{"compound": "wurtzite AlN", "system": "Zn_Al–Ge_Al center, charge -1, spin 1/2, about C1 symmetry, nucleus: N with 3 Al at 1.87 to 1.89 Å and 1 Ge at 2.00 Å, 2.0 Å from the atom with the most spin", "method": "DD-PBE0 on HSE06 geometries", "remark": "this charge is never the stable one", "isotropic ¹⁴N hyperfine coupling a [MHz]": 72.1, "axial ¹⁴N hyperfine coupling b (A∥ = a + 2b) [MHz]": 5.37, "quadrupole coupling eQVzz/h of ¹⁴N [MHz]": 1.42, "net spin on the atom (in its Voronoi cell) [electrons]": 0.129}